DFT results

r²SCAN run on Hf2TiRh5 in Pbam finished: calculated band-gap energy = 0.00 eV
r²SCAN run on Ga₃Zn₄AuBa₂ in No. 115 finished: density of states at the Fermi energy including spin-orbit interaction = 0.39 per eV per atom
r2SCAN+rVV10 run on AgSb₄Se₇ in No. 164 finished: ρλ along the worst axis = 237 ×10⁻¹⁶ Ω m²
r²SCAN run on half-Heusler BiCoHf finished: calculated direct gap Eg,dir with spin-orbit coupling included = 1.66 eV